BaSrGa4 (P6/mmm) by DFT-r2SCAN => average Bader volume of Ba 29.7 Å³, average Bader volume of Sr 21.1 Å³, average Bader volume of Ga 28.2 Å³
YScAl₂ (P4/mmm, tetragonal) by DFT-r2SCAN => average Bader volume of Y 16.9 Å³, average Bader volume of Sc 13.5 Å³, average Bader volume of Al 27.5 Å³